DFT results

DFT (r2SCAN) gives a neutral missing Y atom (site 2 of 2) in Y2SiMoO8 [C2] (24-site supercell, all Δμ = 0 relative to the elemental phases) a defect formation enthalpy ΔH_f of 14.8 eV.
DFT (PBEsol) gives a neutral Y antisite on the Au site in Y2Rh3Au [R-3m] (24-site supercell, all Δμ = 0 relative to the elemental phases) a defect formation enthalpy ΔH_f of 1.2 eV.
DFT (PBEsol) gives a (101)-oriented surface of Nb5WMn4 [P4/mmm] (12.0 Å thick) a magnetic moment of 0.3 μB per atom.
DFT (r2SCAN) predicts that Zr2CrN3 [Immm] has a D(E) averaged from about 0.2 eV below to about 0.2 eV above E_F of 0.258 states/eV per atom, a DOS spin polarization near E_F of -3.27 % and a maximum spin magnetic moment on a single atom of 2.739 μ_B.